NiAgCu2 (I4/mmm) was studied in rev-vdW-DF2, where its DOS within ~0.4 eV of EF equals 0.630 states/eV per atom.

A neutral Ti vacancy (site 1 of 2) in Ti4GeC2P (P-6m2) (32-atom cell) was studied in HSE06 hybrid DFT, where its DOS within ~0.4 eV of EF equals 0.343 states/eV per atom.

Within r2SCAN meta-GGA, Lu substituting for Y in CaY2Al9 (R-3m) (1 in 8) is found to have a DOS within ~0.4 eV of EF of 0.421 states/eV per atom.

Within HSE06 hybrid DFT, the Mn_Sc defect in ScAl₂Si₂ (P-3m1, #164) (dopant: Mn, 11.1%) is found to have a DOS within ~0.4 eV of EF of 0.243 states/eV per atom, a degree of spin polarisation around EF of -0.86 %, a M_tot per cell of 4.607 Bohr magnetons and a maximum site-projected spin moment of 4.479 Bohr magnetons.

The Al_Ni defect in Ni₂Si₃ (P6₃/mmc, #194) (1 out of 12) was studied in OFR2, where its DOS within ~0.4 eV of EF equals 0.277 states/eV per atom.

HfMoZr₂Se₈ (C2/m, #12) was studied in rev-vdW-DF2, where its DOS within ~0.4 eV of EF equals 0.487 states/eV per atom.

Within HSE06 hybrid DFT, LiY₃ (P6₃/mmc, #194) is found to have a DOS within ~0.4 eV of EF of 1.284 states/eV per atom.

The Al_Ni defect in MnFeCoNi (I-4m2, #119) (dopant: Al, 20%) was studied in r2SCAN meta-GGA, where its DOS within ~0.4 eV of EF equals 0.895 states/eV per atom, its degree of spin polarisation around EF equals -37.03 %, its M_tot per cell equals 39.22 Bohr magnetons and its maximum site-projected spin moment equals 3.244 Bohr magnetons.

Ag₂GeSSe₂ (Cmc2₁, #36) was studied in DFT (PBEsol), where its DOS within ~0.4 eV of EF equals 0.111 states/eV per atom.

The Ni_Mn defect in YMnB₄ (Pbam, #55) (1 out of 8) was studied in BEEF-vdW, where its DOS within ~0.4 eV of EF equals 0.329 states/eV per atom, its degree of spin polarisation around EF equals -6.14 %, its M_tot per cell equals 7.651 Bohr magnetons and its maximum site-projected spin moment equals 1.718 Bohr magnetons.

The Si_C defect in MgHf₂C (R3m, #160) (1 out of 7) was studied in DFT-LDA, where its DOS within ~0.4 eV of EF equals 0.639 states/eV per atom.

Within optB88-vdW, a neutral Ti vacancy (next to 3 C and 2 N) in Ti8C3N4 (C2/m) (30-atom cell) is found to have a DOS within ~0.4 eV of EF of 0.333 states/eV per atom.

TiMo₃S₇Se (Pm, #6) was studied in rVV10, where its DOS within ~0.4 eV of EF equals 0.356 states/eV per atom.

Within TM, Fe substituting for Al (site 2 of 5) in TiAl3 (I4/mmm) (4.17% Fe) is found to have a DOS within ~0.4 eV of EF of 0.429 states/eV per atom, a degree of spin polarisation around EF of 4.53 %, a M_tot per cell of 1.794 Bohr magnetons and a maximum site-projected spin moment of 2.206 Bohr magnetons.

Within r2SCAN meta-GGA, Ni substituting for Pt in A15 Nb3Pt (Pm-3n) (25% Ni) (remark: doubtful: the average over energy may be far from the value at the Fermi level itself, and can even change the other way) is found to have a DOS within ~0.4 eV of EF of 1.022 states/eV per atom.

Within DFT (PBEsol), CuAuAgIn₂ (P3m1, #156) (remark: doubtful) is found to have a DOS within ~0.4 eV of EF of 0.251 states/eV per atom.

Within r2SCAN meta-GGA, the Pd_Au defect in AuCu (Pmma, #51) (1 out of 16) is found to have a DOS within ~0.4 eV of EF of 0.271 states/eV per atom.

Sb substituting for Sn in Zr6PdSn2 (P31m) (1 in 6) was studied in DFT (PBEsol), where its DOS within ~0.4 eV of EF equals 0.956 states/eV per atom.

Ir₃Ni (Pmmm, #47) was studied in TM, where its DOS within ~0.4 eV of EF equals 1.156 states/eV per atom.

Within vdW-DF3-opt1, the V_O⁰ defect (site 2 of 2) in NaBaTa₂O₆ (Cmmm, #65) (periodic cell with 30 atoms) is found to have a DOS within ~0.4 eV of EF of 0.232 states/eV per atom.

Within r2SCAN meta-GGA, Sc substituting for Ti in TiWCo4 (P-6m2) (1 in 6) is found to have a DOS within ~0.4 eV of EF of 1.113 states/eV per atom, a degree of spin polarisation around EF of -28.91 %, a M_tot per cell of 40.38 Bohr magnetons and a maximum site-projected spin moment of 1.779 Bohr magnetons.

Ag substituting for Cu in TiCuAl4 (I4/mmm) (1 in 4) was studied in DFT (PBEsol), where its DOS within ~0.4 eV of EF equals 0.817 states/eV per atom.

Nb substituting for Mg in Mg2VO4 (Fd-3m) (1 in 8) was studied in HISS, where its DOS within ~0.4 eV of EF equals 0.089 states/eV per atom, its degree of spin polarisation around EF equals 100 %, its M_tot per cell equals 7 Bohr magnetons and its maximum site-projected spin moment equals 1.580 Bohr magnetons.

Within HSE06 hybrid DFT, the Zr_Hf defect in Hf₄Ir₃Cu (I4/mmm, #139) (dopant: Zr, 25%) is found to have a DOS within ~0.4 eV of EF of 0.423 states/eV per atom.

Au6Si (P4/mmm) was studied in MS-B86bl, where its DOS within ~0.4 eV of EF equals 0.318 states/eV per atom.

Within r2SCAN meta-GGA, the V_B⁰ defect in YB (R-3m, #166) (periodic cell with 28 atoms) is found to have a DOS within ~0.4 eV of EF of 0.696 states/eV per atom.

The Mn_Ti defect in TiAu₂ (I4/mmm, #139) (1 out of 9) was studied in DFT (PBEsol), where its DOS within ~0.4 eV of EF equals 0.620 states/eV per atom, its degree of spin polarisation around EF equals 13.47 %, its M_tot per cell equals 6.008 Bohr magnetons and its maximum site-projected spin moment equals 4.097 Bohr magnetons.

Within r²SCAN+SOC, Ag substituting for Ti in B2 TiRu (Pm-3m) (1 in 16) is found to have a DOS within ~0.4 eV of EF of 0.332 states/eV per atom.

Within DFT (PBEsol), Ta₃V₂C₅ (R-3m, #166) is found to have a DOS within ~0.4 eV of EF of 0.429 states/eV per atom.

TaPd₉Zn₂ (P4/mmm, #123) was studied in DFT (PBEsol), where its DOS within ~0.4 eV of EF equals 0.724 states/eV per atom.

The Pb_Ga defect in Pd₇GaAs₂ (I4/mmm, #139) (1 out of 5) was studied in DFT (PBEsol), where its DOS within ~0.4 eV of EF equals 0.368 states/eV per atom.

Within MS-B86bl, Ru substituting for Co in TiCo2Ga (Fm-3m) (1 in 16) (remark: doubtful) is found to have a DOS within ~0.4 eV of EF of 0.348 states/eV per atom, a degree of spin polarisation around EF of 70.50 %, a M_tot per cell of 7.008 Bohr magnetons and a maximum site-projected spin moment of 0.918 Bohr magnetons.